1. Al3C2GaO2 in Fmm2, -0.8% [010] uniaxial strain: LDA strain energy 0.514 meV atom⁻¹, stress along the uniaxial loading direction (positive for tension) -1.899 GPa
2. AlGa2N4Sc in Pmm2, ε = +3% along [100], all other strain components zero: SevenNet-l3i5 (machine-learned potential) strain energy 9.773 meV atom⁻¹, stress along the uniaxial loading direction (positive for tension) 8.374 GPa